Computed values

Within r2SCAN+rVV10, Na2CaUTe4 in P2/m is found to have a DOS at the Fermi level of 0.27 per eV per atom.

Within DFT (r2SCAN), CaNb₃O₈ in Cm, no. 8 is found to have a DOS at the Fermi level of 0.086 per eV per atom.

Within DFT (r2SCAN), CaAu3Sn2 in C2/m is found to have a DOS at the Fermi level of 0.31 per eV per atom.

Zr4InC2Te in P-6m2 was studied in DFT (r2SCAN), where its DOS at the Fermi level equals 0.19 per eV per atom.